[revTPSS] ordered Sn0.1Si0.9 (Cm), neutral missing Si atom (site 5 of 9), 30-site supercell (remark: doubtful: the moment doesn't fit the electron count, so bands are partly filled on this k-mesh): net magnetic moment of the simulation cell (spin only) = 0.667 μB, largest atomic spin magnetic moment = 0.079 μB
[DFT (PBEsol)] CsKH2F4 (I422), neutral Cs vacancy, under -1.5% of biaxial strain in the (001) plane, 32-atom cell: net magnetic moment of the simulation cell (spin only) = 1 μB, largest atomic spin magnetic moment = 0.080 μB
[r2SCAN meta-GGA] Ba2CaWO6 (I4/m), neutral missing O atom (6-fold site), 30-site supercell (remark: doubtful): net magnetic moment of the simulation cell (spin only) = 0.224 μB, largest atomic spin magnetic moment = 0.021 μB
[DFT (PBEsol)] ordered In1.5Al0.5O3 (R3), neutral missing In atom (site 2 of 3), 40-site supercell: net magnetic moment of the simulation cell (spin only) = 3 μB, largest atomic spin magnetic moment = 0.415 μB
[RPBE] ordered LiCl0.75Br0.25 (Cmmm), S atom occupying a Cl lattice site (site 2 of 2), 1 in every 12 substituted: net magnetic moment of the simulation cell (spin only) = 1 μB, largest atomic spin magnetic moment = 0.687 μB
[DFT (PBEsol)] Ga3AlPAs3 (Pm), neutral Al vacancy, 32-atom cell (remark: doubtful: the moment doesn't fit the electron count, so bands are partly filled on this k-mesh): net magnetic moment of the simulation cell (spin only) = 1.876 μB, largest atomic spin magnetic moment = 0.146 μB
[PBE+D3(BJ)] Sb2Se3 (Pnma), neutral Se-on-Sb antisite (6-fold site), 40-atom cell (remark: doubtful): net magnetic moment of the simulation cell (spin only) = 0.428 μB, largest atomic spin magnetic moment = 0.095 μB
[DFT (PBEsol)] ordered Mg0.5Cd0.5F2 (Cmmm), neutral missing Cd atom, +1.5% biaxial strain in the (010) plane ({110} in the parent tetragonal cell), 24-atom supercell (remark: doubtful): net magnetic moment of the simulation cell (spin only) = 2 μB, largest atomic spin magnetic moment = 0.353 μB
[DFT (PBEsol)] Ba2ZrPbO6 (I4/m), N atom occupying an O lattice site (4-fold site), with 8.33% nitrogen: net magnetic moment of the simulation cell (spin only) = 1 μB, largest atomic spin magnetic moment = 0.648 μB
[PBE+D3(BJ)] ordered Ge1.5Si1.5N4 (C2), neutral missing N atom (site 2 of 4), 28-site supercell: net magnetic moment of the simulation cell (spin only) = 0.963 μB, largest atomic spin magnetic moment = 0.149 μB
[DFT (PBEsol)] Na2MnCl4 (Pbam), neutral missing Mn atom, 28-site supercell: net magnetic moment of the simulation cell (spin only) = 13 μB, largest atomic spin magnetic moment = 4.018 μB
[PW91] GeSiO4 (C2221), N substituting for O (site 2 of 2), 6.25% N: net magnetic moment of the simulation cell (spin only) = 1 μB, largest atomic spin magnetic moment = 0.758 μB